Simulation summary

Task: estimate the DFT-r2SCAN result for NiCr3As4 (P2/m).
Answer: saturation magnetisation μ_0M_s 0.39 T and spin polarization P at the Fermi energy 45 %

Q: What does DFT-r2SCAN give for Co4EuLiP4 (P4/mmm)?
A: The saturation magnetisation μ_0M_s is 0.69 T and the spin polarization P at the Fermi energy is 36 %.